Computed values

r2SCAN gives the (100) surface of Cu2NiAsS4 [I-42m] (10.4 Å film) an E_surf of 0.55 J m-2.